HSE06 predicts that In on Hf's site near the interface of amorphous HfO2 on amorphous In3GaZn2O8 (0.0 Å into the amorphous In3GaZn2O8 from interface 1, at a site bonded to 6 O) (remark: one site in one model; involves a charge at which the stack's own anions bond to each other; this method missed its lab check) has an ε(+1/-1) − E_VBM, a-In3GaZn2O8 of 1.17 eV, an energy from the +1/-1 transition level up to the amorphous In3GaZn2O8 CBM of 1.09 eV, an ε(+1/-1) − E_VBM, a-HfO2 of 1.59 eV and an energy from the +1/-1 transition level up to the amorphous HfO2 CBM of 3.97 eV.